crystal & space group & theory & calculated direct gap E_g,dir [eV] \\
\hline
NaYSeTe & R3m & revPBE0 & 3.836 \\
In₂Al₃N₅ & R3m & DSH+SOC & 2.502 \\